Calculated properties

r2SCAN meta-GGA gives the Cu_Mo-B_i pair in cubic Mo (Im-3m, cubic) (supercell of 108 sites, pair distance 2.05 Å, 2 shared host neighbours, B with 4 neighbouring Mo) a shortest B-Mo interatomic distance of 1.99 Å.